Calculated properties

According to r²SCAN, the (0001) surface of MoGe2 in P6222 (11.2 Å film) has an average nearest-neighbor distance of 2.541 Å, a z<sub>max</sub> − z<sub>min</sub> of the slab's atomic positions of 9.255 Å and a minimum interatomic distance of 2.478 Å.
At the HSE level, the (11-20) facet of InGa<sub>4</sub>P<sub>4</sub>As in R3m (3.9-Å-thick slab) shows an average nearest-neighbor distance of 2.326 Å, a z<sub>max</sub> − z<sub>min</sub> of the slab's atomic positions of 2.680 Å and a minimum interatomic distance of 2.286 Å.